At the PBEsol on HSE06 geometries level, the model's 2 As atoms bonded to one Al, one Ga, one H and one In in the In0.5Ga0.5As in a stack of Al2O3 film on the As-terminated In0.5Ga0.5As(001) substrate (remark: atoms' shifts narrowly missed their lab check; one small model of the interface; the alloy is an ordered stand-in) shows a mean initial-state As 3d binding-energy shift (relative to the mean line inside the In0.5Ga0.5As) of 0.16 eV, a lowest initial-state As 3d binding-energy shift (relative to the mean line inside the In0.5Ga0.5As) of 0.02 eV and a highest initial-state As 3d binding-energy shift (relative to the mean line inside the In0.5Ga0.5As) of 0.30 eV.
According to PBEsol on HSE06 geometries, the model's 2 As atoms bonded to two Ga and one As in the GaAs in a stack of Al2O3 on As-terminated GaAs(001) (remark: atoms' shifts narrowly missed their lab check; one small model of the interface) has a mean initial-state As 3d binding-energy shift (relative to the mean line inside the GaAs) of 0.11 eV, a lowest initial-state As 3d binding-energy shift (relative to the mean line inside the GaAs) of 0.07 eV and a highest initial-state As 3d binding-energy shift (relative to the mean line inside the GaAs) of 0.16 eV.